First-principles data

compound; symmetry; system; method; remark; result
Ga3B4P7; I-4m2; Al substituting for B (site 1 of 2), 25% Al; DFT (PBEsol); -; theoretical energy gap between occupied and unoccupied states 0.172 eV
ReSTe; I-4m2; Co-for-Re substitution (Co_Re), 1/8 substitution; r2SCAN+rVV10; doubtful: the moment doesn't fit the electron count, so bands are partly filled on this k-mesh; theoretical energy gap between occupied and unoccupied states 0.000 eV
In2NP; Cm; Si-for-P substitution (Si_P) (site 3 of 3), 1/9 substitution; DFT (PBEsol); -; theoretical energy gap between occupied and unoccupied states 0.000 eV
LiSnAs; R-3m; -; HSE06 hybrid DFT; -; theoretical energy gap between occupied and unoccupied states 0.044 eV
layered hexagonal MgMoN2; -; Ag-for-Mo substitution (Ag_Mo), 1/8 substitution; optPBE-vdW; doubtful: the moment doesn't fit the electron count, so bands are partly filled on this k-mesh; theoretical energy gap between occupied and unoccupied states 0.000 eV
Ba2BiNbO6; R-3; neutral O vacancy, 30-atom cell; DFT (PBEsol); -; theoretical energy gap between occupied and unoccupied states 1.038 eV
silicon dioxide; Ibam; Ir-for-Si substitution (Ir_Si) (site 1 of 2), x_Ir = 8.33%; r2SCAN meta-GGA; -; theoretical energy gap between occupied and unoccupied states 1.034 eV
Sr3Bi2; R-3c; neutral H interstitial, 30-atom cell; HSE06 hybrid DFT; -; "theoretical energy gap between occupied and unoccupied states 0.506 eV; total magnetic moment per cell 1 Bohr magnetons; maximum site-projected spin moment 0.321 Bohr magnetons"
perovskite gadolinium scandium oxide; -; Er-for-Gd substitution (Er_Gd), x_Er = 12.5%; HSE06 hybrid DFT; -; "theoretical energy gap between occupied and unoccupied states 6.030 eV; total magnetic moment per cell 52 Bohr magnetons; maximum site-projected spin moment 6.847 Bohr magnetons"
stannite CuMn2InSe4; -; Cr-for-Mn substitution (Cr_Mn), 1/8 substitution; HISS; -; "theoretical energy gap between occupied and unoccupied states 2.324 eV; total magnetic moment per cell 1 Bohr magnetons; maximum site-projected spin moment 4.579 Bohr magnetons"
NaSr2RuO6; P21/c; neutral Na-on-Ru antisite, 40-atom cell; B3LYP; -; "theoretical energy gap between occupied and unoccupied states 0.099 eV; total magnetic moment per cell 3 Bohr magnetons; maximum site-projected spin moment 0.761 Bohr magnetons"
BaSbGaS4; P21/m; Br substituting for S (site 1 of 3), 1 in 16; B3PW91; -; "theoretical energy gap between occupied and unoccupied states 0.000 eV; maximum site-projected spin moment 0.172 Bohr magnetons"
ordered Ga2.5Al0.5N2As; Cm; -; HSE06 hybrid DFT; -; theoretical energy gap between occupied and unoccupied states 0.000 eV
In7P6As; R3m; -; PBEsol+D3(BJ); -; theoretical energy gap between occupied and unoccupied states 0.198 eV
rhombohedral β-CuCNS; -; Co-for-Cu substitution (Co_Cu), x_Co = 12.5%; HSE06 hybrid DFT; -; "theoretical energy gap between occupied and unoccupied states 1.527 eV; total magnetic moment per cell 2 Bohr magnetons; maximum site-projected spin moment 1.863 Bohr magnetons"
In3Ga4P4As3; R3m; neutral In-on-As antisite defect (In_As) (next to 1 Ga and 3 In), supercell of 42 atoms; r2SCAN meta-GGA; doubtful: the moment doesn't fit the electron count, so bands are partly filled on this k-mesh; theoretical energy gap between occupied and unoccupied states 0.000 eV
ordered ZnS0.5Te0.5; R3m; -; DFT-LDA; -; theoretical energy gap between occupied and unoccupied states 0.129 eV
Cs2AgTlF6; Fm-3m; In substituting for Tl, 1 in 4; RS-DDH; -; theoretical energy gap between occupied and unoccupied states 3.266 eV
ScAgH4Cr2O10; P-1; vanadium-for-Cr substitution, 1/6 substitution; DSH; -; "theoretical energy gap between occupied and unoccupied states 2.845 eV; total magnetic moment per cell 1 Bohr magnetons; maximum site-projected spin moment 0.611 Bohr magnetons"
ordered MoS1.75Te0.25; Cm; neutral Mo monovacancy (V_Mo) (site 2 of 4), supercell of 24 atoms; GFN1-xTB (tight binding); doubtful: it relaxed to a cell whose proportions differ from the given one's by over 8%; theoretical energy gap between occupied and unoccupied states 0.000 eV
MgZn4O5; R3m; N substituting for O (site 4 of 5), 6.67% N; GW (G₀W₀@r2SCAN); -; theoretical energy gap between occupied and unoccupied states 1.185 eV
Ga5AlAs2Sb4; Pmm2; neutral H at an interstitial site (H_i), supercell of 24 atoms; DFT (PBEsol); -; theoretical energy gap between occupied and unoccupied states 0.000 eV
MgBiO3; R3; Be-for-Mg substitution (Be_Mg) (site 1 of 2), 1/8 substitution; EV93; -; theoretical energy gap between occupied and unoccupied states 1.066 eV
1T-platinum(IV) sulfide; -; -; rev-vdW-DF2; -; theoretical energy gap between occupied and unoccupied states 0.184 eV
Ba2FeTaO6; Fm-3m; Mn substituting for Fe, 1 in 4; r2SCAN+rVV10; not the ground state; theoretical energy gap between occupied and unoccupied states 0.000 eV
elpasolite Rb2NaErF6; -; -; HISS; -; "theoretical energy gap between occupied and unoccupied states 8.100 eV; maximum site-projected spin moment 2.950 Bohr magnetons"
wolframite-type nickel(II) tungstate; -; Li-for-Ni substitution (Li_Ni), 1/4 substitution; DFT (PBEsol); not the ground state; theoretical energy gap between occupied and unoccupied states 0.000 eV
zirconium pentatelluride; Cmcm; Pd-for-Zr substitution (Pd_Zr), x_Pd = 16.7%; optB86b-vdW; -; theoretical energy gap between occupied and unoccupied states 0.000 eV
GeSb2Se2Te2; Cm; I-for-Te substitution (I_Te) (next to 3 Ge and 3 Sb), 1/12 substitution; HSE06 hybrid DFT; -; theoretical energy gap between occupied and unoccupied states 0.000 eV
chalcopyrite AIS; I-42d; Ir-for-Ag substitution (Ir_Ag), 1/8 substitution; PBEsol+U; doubtful: the moment doesn't fit the electron count, so bands are partly filled on this k-mesh; theoretical energy gap between occupied and unoccupied states 0.000 eV
scheelite-type calcium molybdenum oxide; I4_1/a; Cu-for-Ca substitution (Cu_Ca), 1/4 substitution; HSE06 hybrid DFT; -; "theoretical energy gap between occupied and unoccupied states 3.363 eV; total magnetic moment per cell 1 Bohr magnetons; maximum site-projected spin moment 0.781 Bohr magnetons"
SrYBS4; P2_1/m; neutral S-on-B antisite defect (S_B), supercell of 28 atoms; PBE0; -; "theoretical energy gap between occupied and unoccupied states 1.904 eV; total magnetic moment per cell 1 Bohr magnetons; maximum site-projected spin moment 0.231 Bohr magnetons"